Computed values

At the r²SCAN+rVV10 level, anti-ReO3 Cu3N (+3% [111] uniaxial strain) shows an energy relative to the unstrained structure of 2.127 meV/atom and a uniaxial stress (tension positive) of 1.740 GPa.
According to SevenNet-l3i5 (machine-learned potential), rhombohedral Cr2NbC2 [R-3m, no. 166] (+1.5% [1-100] uniaxial strain) has an energy relative to the unstrained structure of 1.511 meV/atom and a uniaxial stress (tension positive) of 3.059 GPa.
At the DFT (PBEsol) level, monoclinic Al4SrO7 [C2/c, no. 15] (under uniaxial strain of +2% in the [010] direction, other dimensions fixed) shows an energy relative to the unstrained structure of 3.100 meV/atom and a uniaxial stress (tension positive) of 3.776 GPa.
According to BLYP, tetragonal In3AgSb2Te2 [P-4m2, no. 115] ((001) plane strained biaxially by +3%) has an energy relative to the unstrained structure of 8.273 meV/atom and an average in-plane stress (tensile positive) of 1.105 GPa.
According to DFT-LDA, trigonal SnPb2STe2 [P3m1, no. 156] ((0001) plane strained biaxially by +0.8%) has an energy relative to the unstrained structure of 0.782 meV/atom and an average in-plane stress (tensile positive) of 0.568 GPa.
At the r2SCAN meta-GGA level, GaPbIO6 [P312] (+1% biaxial strain in the (0001) plane, other dimensions held) shows an energy relative to the unstrained structure of 2.776 meV/atom and an average in-plane stress (tensile positive) of 3.143 GPa.
According to r²SCAN+rVV10, trigonal CrW2Se4Te2 [P3m1, no. 156] (-1.2% [0001] uniaxial strain) (remark: not the ground state; doubtful) has an energy relative to the unstrained structure of 0.445 meV/atom and a uniaxial stress (tension positive) of -0.550 GPa.
At the rVV10 level, rhombohedral MoS2 (under uniaxial strain of +2% in the [1-100] direction, other dimensions fixed) shows an energy relative to the unstrained structure of 4.278 meV/atom and a uniaxial stress (tension positive) of 3.902 GPa.
At the vdW-DF3-opt2 level, hexagonal Ag2Rb2SeTe [P-6m2, no. 187] ((10-10) in-plane biaxial strain of -3%, no out-of-plane cell relaxation) shows an energy relative to the unstrained structure of 12.18 meV/atom and an average in-plane stress (tensile positive) of -2.199 GPa.
According to PET-OMAD-S (machine-learned potential), Cu2Ga3 [P-3m1] (+2.25% uniaxial strain along [0001]) has an energy relative to the unstrained structure of 2.046 meV/atom and a uniaxial stress (tension positive) of 1.937 GPa.
According to PET-OMat-S (machine-learned potential), Al4P3As [P-4m2] (+1.6% uniaxial strain along [100]) has an energy relative to the unstrained structure of 1.929 meV/atom and a uniaxial stress (tension positive) of 1.807 GPa.
According to rev-vdW-DF2, 2H-SiC [P63mc] (+3% shear strain between [1-100] and [11-20]) has an energy relative to the unstrained structure of 5.791 meV/atom and a shear stress τ of 5.920 GPa.
According to PET-OMat-S (machine-learned potential), monoclinic Al8CdCaO14 [C2, no. 5] (+0.75% [010] uniaxial strain) has an energy relative to the unstrained structure of 0.361 meV/atom and a uniaxial stress (tension positive) of 1.223 GPa.
According to r2SCAN meta-GGA, weberite-type La3TaO7 [Cmcm] (+1% uniaxial strain along [100]) has an energy relative to the unstrained structure of 0.842 meV/atom and a uniaxial stress (tension positive) of 1.804 GPa.
At the SevenNet-l3i5 (machine-learned potential) level, cubic CaF2 [Fm-3m, no. 225] (-2% [110] uniaxial strain) shows an energy relative to the unstrained structure of 1.506 meV/atom and a uniaxial stress (tension positive) of -1.736 GPa.
At the r2SCAN meta-GGA level, rhombohedral InCdPSe [R3m, no. 160] (-4.5% [0001] uniaxial strain) shows an energy relative to the unstrained structure of 15.27 meV/atom and a uniaxial stress (tension positive) of -3.810 GPa.
At the r2SCAN meta-GGA level, orthorhombic HgCa2F6 [Immm, no. 71] ((001) plane strained biaxially by -2.4%) shows an energy relative to the unstrained structure of 7.237 meV/atom and an average in-plane stress (tensile positive) of -3.641 GPa.
According to r2SCAN meta-GGA, ZnHgO2 [C2/c] (-1.5% biaxial strain in the (001) plane) has an energy relative to the unstrained structure of 2.396 meV/atom and an average in-plane stress (tensile positive) of -1.830 GPa.
According to HSE06 hybrid DFT, trigonal Sn2GeSi9 [P3m1, no. 156] (under uniaxial strain of +2.4% in the [0001] direction, other dimensions fixed) has an energy relative to the unstrained structure of 7.522 meV/atom and a uniaxial stress (tension positive) of 4.362 GPa.
According to DFT-LDA, hexagonal SrRbCO3F [P-6m2, no. 187] ((10-10) plane strained biaxially by -1%) has an energy relative to the unstrained structure of 1.360 meV/atom and an average in-plane stress (tensile positive) of -1.281 GPa.
According to r2SCAN meta-GGA, chalcostibite CuSbS2 [Pnma] (+1.2% biaxial strain in the (100) plane) has an energy relative to the unstrained structure of 1.930 meV/atom and an average in-plane stress (tensile positive) of 1.183 GPa.
According to optB88-vdW, rhombohedral Ga2In3P4Sb [R3m, no. 160] ((0001) plane strained biaxially by +1.6%) has an energy relative to the unstrained structure of 4.615 meV/atom and an average in-plane stress (tensile positive) of 1.792 GPa.
According to r2SCAN meta-GGA, Sr4Br3Cl5 [Pm] (+3.6% shear strain between [100] and [010]) has an energy relative to the unstrained structure of 1.261 meV/atom and a shear stress τ of 0.348 GPa.
At the MACE-MPA-0 (machine-learned potential) level, rhombohedral Ir4P4Te3S [R3, no. 146] ((0001) plane strained biaxially by -1.5%) shows an energy relative to the unstrained structure of 7.940 meV/atom and an average in-plane stress (tensile positive) of -4.766 GPa.